Computed values

Compound, System, Theory, Remark, Defect density required to reduce the lattice thermal conductivity by 10% at 300 K [per cm³], Defect density required to reduce the lattice thermal conductivity by 50% at 300 K [per cm³]
4H-CSi, "In_{Si}, 4H structure, h site of the Si sublattice, defect charge -1, scattering by free carriers omitted, mean over directions", PBEsol (partly with r2SCAN force constants) + T-matrix and Boltzmann transport, "the same calculation in r2SCAN missed its lab check on dopants that give free carriers; the defect's scattering is probably a little low; from a small supercell, whose images affect the defect strongly", 9.8e+17, 4.1e+19